compound & symmetry & system & method & result & observed \\
\hline
Ba$_3$ThTe$_7$ & Imm2, orthorhombic & - & derived from AMSET without the carriers' screening of phonons (r2SCAN's bands fitted to HSE06's, with spin-orbit coupling), and from the phonons' Boltzmann equation (r2SCAN+rVV10) & peak figure of merit with electrons at 300 K for the calculated lattice 0.347 & - \\
TiCrAs$_2$ (10-10) & P-3m1, trigonal & - & DFT (r2SCAN) & surface energy 1.19 J/m2 & - \\
Cu$_2$Sn & P6$_3$/mmc, hexagonal & - & r2SCAN, for the best-conducting or the mean polarisation & energy of the lowest plasmon for the best-conducting or the mean polarisation 12.49 eV & - \\
Al$_2$VO$_5$ & Cmcm, orthorhombic & - & hybrid DFT (HSE06) & static permittivity 17.6 & - \\
NaNbN$_2$ & R-3m, rhombohedral & - & hybrid DFT (HSE06) & theoretical band gap 1.91 eV & - \\
Zn$_2$WO$_4$ & C2/c, monoclinic & - & r2SCAN+U & shear modulus 45 GPa; Young's modulus 117 GPa & - \\
CsZnPO$_4$ (cesium zinc orthophosphate) & Pnma, orthorhombic & - & r2SCAN+rVV10 & density 4.26 g/cm³; energy above competing phases 15 meV/atom; cohesive energy 4.83 eV/atom & - \\
wurtzite gallium mononitride & - & - & r2SCAN+rVV10 & hydrostatic piezoelectric coefficient 0.1 pC/N; least principal strain coefficient in a field along the polar axis -1.42 pC/N; largest piezoelectric shear coefficient 3.9 pC/N; largest coupling of a shear thickness vibration 2.3 % & - \\
Mn$_5$Ge$_3$ & P6$_3$/mcm, hexagonal & - & r2SCAN+rVV10 & energy of formation -0.22 eV/atom & - \\
Ta$_2$S & I4/mmm, tetragonal & - & vdW-DF3-opt2 & net moment 0.00 μB/atom & - \\
Mn$_3$Si (trimanganese silicide) & Fm-3m, cubic & (111) surface plane & DFT (r2SCAN) & surface energy 1.74 J/m2 & - \\
Ruddlesden-Popper dibarium stannate & I4/mmm, tetragonal & - & hybrid DFT (HSE06) & theoretical least direct gap 4.81 eV; density 6.64 g/cm³; energy above competing phases -31 meV/atom & Ba2SnO4 (I4/mmm): density 6.4 g/cm³ (nanostructure, experimental, nanocrystalline powder, hydrostatic in toluene) \\
C-type ferric metaphosphate & - & - & r2SCAN+U & density 3.05 g/cm³; energy above competing phases -67 meV/atom & FeP3O9 (amorphous): density 2.8 g/cm³ (melt-quenched glass) \\
Ca$_3$IrO$_6$ & P2$_1$/c, monoclinic & gap: HSE06, wavelength: 318, period: 87, width: 26, height: 131 & r2SCAN with the gap of HSE06, with independent particles & film's refractive index n at 318 nm 2.27; film's extinction coefficient k at 318 nm 1.59 & - \\
Mg$_3$Ga$_2$Se$_6$ & C2, monoclinic & - & hybrid DFT (HSE06) & volume 26.1 Å³/atom & - \\
Hf$_2$Ge & I4/mcm, tetragonal & - & DFT (r2SCAN) & root-mean-square Fermi velocity 5.09 10⁵ m/s & - \\
AgGa$_2$AsTe$_2$ & I-4m2, tetragonal & - & r2SCAN+rVV10 & volume 27.4 Å³/atom & - \\
P$_4$S$_3$ (tetraphosphorus trisulfide) & Pnma, orthorhombic & - & r2SCAN+rVV10 & net moment 0.00 μB/atom & - \\
Ca$_3$Al$_2$Ge$_2$ & Immm, orthorhombic & - & DFT (r2SCAN) & density 3.06 g/cm³; energy above competing phases -12 meV/atom; cohesive energy 3.64 eV/atom; states at Fermi level 0.24 per eV per atom & - \\
CuAlTe$_2$ (copper aluminium ditelluride) & I-42d, tetragonal & - & Boltzmann equation in r2SCAN+rVV10 & ratio of the best direction's lattice thermal conductivity to the worst's at 300 K by the Boltzmann equation in r2SCAN 1.03; lattice thermal conductivity in its worst direction at 300 K by the Boltzmann equation in r2SCAN 10.71 W/(m K); mean width of the phonons, as a share of their frequency, in r2SCAN with dispersion forces at 300 K 0.9 %; mean lattice thermal conductivity at 300 K by the Boltzmann equation in r2SCAN 10.94 W/(m K) & thermal conductivity 0.0325 W/(cm K) (chalcopyrite) \\
Mg3Se2S & P-3m1 & - & G0W0 with spin-orbit coupling & theoretical band gap 3.62 eV & - \\
Ba2N & R-3m & - & DFT (r2SCAN) & phonon-limited resistivity at 300 K along the best direction 45.16 μΩ cm & - \\
CaCe(AsO$_4$)$_2$ & I-4m2, tetragonal & - & r2SCAN+rVV10 & energy of formation -2.44 eV/atom & - \\
K$_4$GeSe$_4$ & Pnma, orthorhombic & - & DFT (r2SCAN) & electronic permittivity 3.53 & - \\